Calculated properties

Formula	System	Method	Remark	Result
a-GaZnO (Ga:Zn = 5:1)	O atom (bonded to 3 Ga; 2.60 Å from the defect) at an O vacancy holding one H (charge +1; as H on metal; the missing O was bonded to 3 Ga; nearest metals Ga at 1.8 Å, Ga at 2.2 Å, Ga at 2.4 Å, Ga at 3.3 Å and Ga at 3.5 Å)	r2SCAN meta-GGA	such values missed their lab check; a learned potential made the glass	electric quadrupole coupling constant C_Q of the O-17 nucleus 5.52 MHz; η$_{Q}$ 0.28
a-InGaO (In:Ga = 1:2)	O atom (bonded to 1 In and 2 Ga; 3.09 Å from the defect) at an O vacancy (charge 0; the missing O was bonded to 2 In and 2 Ga; nearest metals Ga at 1.5 Å, In at 1.9 Å, In at 2.3 Å, Ga at 2.5 Å and Ga at 3.4 Å)	HSE06 on r2SCAN geometries	such values missed their lab check; a learned potential made the glass	electric quadrupole coupling constant C_Q of the O-17 nucleus 4.84 MHz
amorphous In-Ga-Zn-O (In:Ga:Zn = 1:1:4)	O atom (bonded to 2 Ga and 2 Zn; 3.32 Å from the defect) at an O vacancy (charge 0; the missing O was bonded to 1 In, 1 Ga and 2 Zn; nearest metals Ga at 1.6 Å, Zn at 1.7 Å, In at 2.4 Å, Zn at 2.6 Å and Zn at 3.3 Å)	LAK on r2SCAN geometries	such values missed their lab check; a learned potential made the glass	electric quadrupole coupling constant C_Q of the O-17 nucleus 4.13 MHz
amorphous In-Zn oxide (In:Zn = 1:3)	O atom (bonded to 3 In and 1 Zn; to 3 In and 2 Zn without the defect; 2.62 Å from the defect) at an O vacancy (charge +2; the missing O was bonded to 3 In and 1 Zn; nearest metals In at 2.0 Å, In at 2.2 Å, In at 2.6 Å, Zn at 2.8 Å and Zn at 2.9 Å)	LAK on r2SCAN geometries	such values missed their lab check; a learned potential made the glass; includes a lasting rearrangement of the glass	electric quadrupole coupling constant C_Q of the O-17 nucleus 5.19 MHz
amorphous InGaZnO$_{4}$	O atom (bonded to 1 In, 1 Ga and 2 Zn; 3.09 Å from the defect) at interstitial H (charge -1; as H on metal; nearest metals Zn at 1.6 Å, Zn at 1.8 Å, Ga at 2.6 Å, Zn at 2.7 Å and In at 3.2 Å)	HSE06 on r2SCAN geometries	such values missed their lab check; a learned potential made the glass; usually not the lowest form at this charge; the sign means little, as η is near 1	electric quadrupole coupling constant C_Q of the O-17 nucleus -1.91 MHz
amorphous In-Ga-Zn-O (In:Ga:Zn = 1:1:2)	O atom (bonded to 1 Ga and 2 Zn; 2.70 Å from the defect) at an O vacancy (charge 0; the missing O was bonded to 1 In and 2 Zn; nearest metals In at 1.8 Å, Zn at 1.8 Å, Zn at 2.2 Å, Zn at 2.8 Å and In at 3.4 Å)	r2SCAN meta-GGA	such values missed their lab check; a learned potential made the glass	electric quadrupole coupling constant C_Q of the O-17 nucleus 4.27 MHz; η$_{Q}$ 0.63
amorphous In-Ga-Zn oxide (In:Ga:Zn = 2:1:1)	O atom (bonded to 1 Ga and 2 Zn; to 1 In, 1 Ga and 2 Zn without the defect; 2.64 Å from the defect) at interstitial H (charge -1; as a hydroxyl; nearest metals In at 2.5 Å, Zn at 2.6 Å, Ga at 2.6 Å, In at 2.6 Å and In at 3.0 Å)	r2SCAN meta-GGA	such values missed their lab check; a learned potential made the glass; it may ionize in a larger cell; metals trap two of the electrons, and in HSE06 such forms are almost never as stable as charge +1; includes a lasting rearrangement of the glass	electric quadrupole coupling constant C_Q of the O-17 nucleus 4.92 MHz; η$_{Q}$ 0.83
a-InGaO (In:Ga = 3:1)	O atom (bonded to 1 In and 2 Ga; to 2 In and 2 Ga without the defect; 2.77 Å from the defect) at an O vacancy holding two H (charge +2; as one H on metal and a hydroxyl; the missing O was bonded to 1 In and 2 Ga; nearest metals In at 1.8 Å, Ga at 1.8 Å, Ga at 2.7 Å, Ga at 2.9 Å and Ga at 3.5 Å)	HSE06 on r2SCAN geometries	such values missed their lab check; a learned potential made the glass; the sign means little, as η is near 1	electric quadrupole coupling constant C_Q of the O-17 nucleus 5.27 MHz
amorphous In-Ga-Zn oxide (In:Ga:Zn = 1:3:6)	O atom (bonded to 2 Ga and 2 Zn; to 2 Ga and 1 Zn without the defect; 2.56 Å from the defect) at an O vacancy (charge +2; the missing O was bonded to 2 Ga and 1 Zn; nearest metals Ga at 1.8 Å, Zn at 2.0 Å, Ga at 2.7 Å, Zn at 3.0 Å and Zn at 3.5 Å)	HSE06 on r2SCAN geometries	such values missed their lab check; a learned potential made the glass; includes a lasting rearrangement of the glass	electric quadrupole coupling constant C_Q of the O-17 nucleus -3.28 MHz
amorphous Ga$_{2}$O$_{3}$	O atom (bonded to 3 Ga; 3.50 Å from the defect) at interstitial H (charge -1; as a hydroxyl; nearest metals Ga at 2.5 Å, Ga at 2.6 Å, Ga at 2.6 Å, Ga at 2.7 Å and Ga at 3.0 Å)	LAK on r2SCAN geometries	such values missed their lab check; a learned potential made the glass; metals trap two of the electrons, and in HSE06 such forms are almost never as stable as charge +1	electric quadrupole coupling constant C_Q of the O-17 nucleus 4.84 MHz
amorphous In-Ga-Zn-O (In:Ga:Zn = 3:1:2)	O atom (bonded to 3 In; 2.97 Å from the defect) at an O vacancy (charge +2; the missing O was bonded to 3 In and 1 Zn; nearest metals Zn at 1.9 Å, In at 1.9 Å, In at 2.6 Å, In at 2.9 Å and In at 3.0 Å)	r2SCAN meta-GGA	such values missed their lab check; a learned potential made the glass	electric quadrupole coupling constant C_Q of the O-17 nucleus 5.56 MHz; η$_{Q}$ 0.46
amorphous In-Ga-Zn-O (In:Ga:Zn = 5:1:6)	O atom (bonded to 4 In and 1 Ga; to 3 In and 1 Ga without the defect; 3.53 Å from the defect) at interstitial H (charge -1; as a hydroxyl; nearest metals Zn at 2.3 Å, In at 2.6 Å, In at 2.8 Å, Zn at 2.9 Å and In at 2.9 Å)	HSE06 on r2SCAN geometries	such values missed their lab check; a learned potential made the glass; it may ionize in a larger cell; metals trap two of the electrons, and in HSE06 such forms are almost never as stable as charge +1; the sign means little, as η is near 1	electric quadrupole coupling constant C_Q of the O-17 nucleus 2.90 MHz
amorphous In-Ga-Zn oxide (In:Ga:Zn = 4:2:3)	O atom (bonded to 3 In and 1 Zn at 2.10 to 2.34 Å), defect-free, quenched sample 2	r2SCAN with semicore states	such values missed their lab check; a learned potential made the glass	electric quadrupole coupling constant C_Q of the O-17 nucleus 4.57 MHz
a-InGaO (In:Ga = 1:1)	O atom (bonded to 1 In and 2 Ga; 2.67 Å from the defect) at an O vacancy holding one H (charge -1; as H on metal; the missing O was bonded to 1 In and 2 Ga; nearest metals Ga at 1.9 Å, Ga at 2.1 Å, In at 2.2 Å, In at 3.5 Å and Ga at 3.7 Å)	LAK on r2SCAN geometries	such values missed their lab check; a learned potential made the glass; metals trap two of the electrons, and in HSE06 such forms are almost never as stable as charge +1	electric quadrupole coupling constant C_Q of the O-17 nucleus 4.06 MHz
amorphous In-Ga-Zn-O (In:Ga:Zn = 1:2:1)	O atom (bonded to 2 In and 2 Zn; 3.96 Å from the defect) at an O vacancy (charge 0; the missing O was bonded to 1 In, 2 Ga and 1 Zn; nearest metals Ga at 1.6 Å, In at 1.7 Å, Ga at 2.5 Å, Zn at 2.6 Å and In at 3.8 Å)	r2SCAN meta-GGA	such values missed their lab check; a learned potential made the glass	electric quadrupole coupling constant C_Q of the O-17 nucleus -2.09 MHz; η$_{Q}$ 0.61
amorphous In-Ga-Zn oxide (In:Ga:Zn = 3:1:1)	O atom (bonded to 2 In and 2 Zn; 3.09 Å from the defect) at interstitial H (charge -1; as H on metal; nearest metals In at 1.8 Å, Zn at 1.9 Å, Ga at 2.7 Å, In at 2.9 Å and In at 3.3 Å)	LAK on r2SCAN geometries	such values missed their lab check; a learned potential made the glass; usually not the lowest form at this charge	electric quadrupole coupling constant C_Q of the O-17 nucleus 2.87 MHz